DFT results

Task: estimate the r²SCAN+SOC result for Ru3V (space group #221) (in the unit cell of VCo3).
Answer: density of electronic states g(E) within roughly 0.2 eV on either side of the Fermi level 0.768 states/eV per atom